Calculated properties

- Sr8Te3Se3 [C2/m]: HSE06 (remark: doubtful: it includes the strain energy of another functional's geometry) energy of mixing from Sr4Te3 and Sr4Se3 in the R-3m structure 22.09 meV/atom